Computed values

Crystal  Space group  System  Method  Result
alpha-H$_2$Mg(0 0 1)  -  film 13.5 angstroms in thickness  DFT-HSE06  ionization potential (IP) 6.1 eV
AgPrScZn  P4mm, no. 99  -  SevenNet-0 (machine-learned potential)  V/N 23 Å^3/atom
As$_2$Ga$_2$InP  Imm2, no. 44  neutral arsenic antisite on the phosphorus site, 30-atom supercell, referenced to the pure elements  DFT-PBEsol  defect formation energy 0.1 eV
AlCNW(11$\bar{2}$0)  P3m1, no. 156  film 9.4 angstroms in thickness  DFT-PBE  ⟨d$_{NN}$⟩ 1.932 Å; film thickness measured between the outermost atomic centers 8.095 Å; min. internuclear distance 1.837 Å